At the optB88-vdW level, In3Ga3NP4As (P1) shows a calculated electronic band gap of 0.23 eV.
According to hybrid DFT (HSE06), Mo2 Nb1 Se2 Te4 (P3m1) has a calculated electronic band gap of 0.00 eV.
According to hybrid DFT (HSE06), Bi2 S4 Sc1 (R-3m) (in the unit cell of ScBi2Se4) has a calculated electronic band gap of 0.00 eV.
At the hybrid DFT (HSE06) level, Al2 Bi2 Ca1 (P6_3/mmc) shows a calculated electronic band gap of 0.15 eV.
At the vdW-DF-cx level, V3Mo2 (R-3m) (+3% uniaxial strain along [11-20]) shows a calculated electronic band gap of 0.00 eV.
At the hybrid DFT (HSE06) level, Nb1 Pt1 S2 Se2 (R3m) (at p = 3 GPa) shows a calculated electronic band gap of 0.00 eV.
At the hybrid DFT (HSE06) level, Mg2ZrCu (Cmcm) shows a calculated electronic band gap of 0.00 eV.
At the DFT (PBEsol) level, CsCl-type HfIr shows a calculated electronic band gap of 0.00 eV.